{"compound": "rutile (TiO2)", "system": "Co-for-Ti substitution, charge 0, spin 1/2, about C1 symmetry, nucleus: O with 1 Co at 1.85 Å and 2 Ti at 1.96 to 2.06 Å, 1.85 Å from the atom with the most spin", "method": "PBEsol on HSE06 geometries", "remark": "a lower, rearranged state exists", "¹⁷O Fermi contact term [MHz]": -2.09, "anisotropic ¹⁷O hyperfine coupling constant b (A∥ = a + 2b) [MHz]": -14.5, "¹⁷O quadrupole coupling constant [MHz]": -5.05, "spin density integrated over the atom's Voronoi cell [electrons]": 0.080}
{"compound": "HfZrO4", "space_group": "Pc", "system": "Sr on Hf's site next to Ta on Hf's site, polar orthorhombic phase, Hf and Zr in alternate (001) planes, charge -2, spin 1/2, about C1 symmetry, nucleus: O with 1 Ta at 2.02 Å, 2 Zr at 2.09 to 2.19 Å and 1 Sr at 2.48 Å, 2.02 Å from the atom with the most spin", "method": "r2SCAN on HSE06 geometries", "remark": "in a test radical the isotropic part was over 25% off the all-electron value", "¹⁷O Fermi contact term [MHz]": 0.65, "anisotropic ¹⁷O hyperfine coupling constant b (A∥ = a + 2b) [MHz]": -2.07}
{"compound": "HfO2", "space_group": "Pca21", "system": "C on O's site next to Ta on Hf's site, charge 0, spin 1/2, on the O site with 3 Hf at a mean 2.10 Å, about C1 symmetry, nucleus: O with 3 Hf at 2.14 to 2.24 Å and 1 Ta at 2.21 Å, 2.74 Å from the atom with the most spin", "method": "DD-PBE0 on HSE06 geometries", "remark": "this charge is never the stable one; the electron may be partly the host's own", "¹⁷O Fermi contact term [MHz]": -20.7, "anisotropic ¹⁷O hyperfine coupling constant b (A∥ = a + 2b) [MHz]": -6.08, "¹⁷O quadrupole coupling constant [MHz]": -2.20, "spin density integrated over the atom's Voronoi cell [electrons]": 0.043}
{"compound": "monoclinic ZrO2", "space_group": "#14", "system": "F-for-O substitution next to a Nb-for-Zr substitution, charge +1, spin 1/2, on the O site with 3 Zr at a mean 2.09 Å, about C1 symmetry, nucleus: O with 1 Nb at 1.99 Å and 2 Zr at 2.11 to 2.18 Å, 1.99 Å from the atom with the most spin", "method": "HSE06", "¹⁷O Fermi contact term [MHz]": 3.10, "anisotropic ¹⁷O hyperfine coupling constant b (A∥ = a + 2b) [MHz]": -2.37, "¹⁷O quadrupole coupling constant [MHz]": -1.57, "asymmetry parameter η": 0.41, "spin density integrated over the atom's Voronoi cell [electrons]": 0.019, "Np↑ − Np↓ in the atom's PAW sphere [electrons]": -0.001}